Simulation summary

compound  symmetry  case  method  remark  result
AlGaMnTe4  Pmn2_1  -  r2SCAN+rVV10  -  magnetic moment 0.00 μB/atom
RuGaO3  P-1  NM calculation  DFT-r2SCAN  -  volume 10.2 Å³/atom
MoNbO3BrF4  P-1  -  DFT-HSE06  -  theoretical least direct gap 2.91 eV
Fe4LaSi2  I4/mmm  -  DFT-r2SCAN  the magnetic order is undecided  magnetic moment 0.00 μB/atom
Na4CuO3  Cm  start: HSE06  G0W0@HSE06  -  band gap by G0W0 from HSE06 4.10 eV; least direct gap within one spin by G0W0 from HSE06 4.11 eV; splitting of the conduction edge between the spins by G0W0 from HSE06 0.00 eV; splitting of the valence edge between the spins by G0W0 from HSE06 0.00 eV
WZr2N4  P-3c1  -  DFT-r2SCAN  -  volume 12.2 Å³/atom
W3N5  C2/m  -  DFT-r2SCAN  -  magnetic moment 0.00 μB/atom
NaLiLu2N8O24  P1  -  derived from DFT (r2SCAN)  -  band gap of the r2SCAN run from which G0W0 starts 3.90 eV
Al4Ir3Mn4  I4mm  -  DFT-r2SCAN  -  volume 14.7 Å³/atom
MoCuKS4  I-4  -  DFT-r2SCAN  -  magnetic moment 0.00 μB/atom
HfAg2CaO4  P4_2/nnm  -  DFT-r2SCAN  -  density 5.15 g/cm³; energy above competing phases 274 meV/atom; cohesive energy 5.26 eV/atom
SiTeSe  C2/m  -  r2SCAN+rVV10  -  theoretical least direct gap 1.22 eV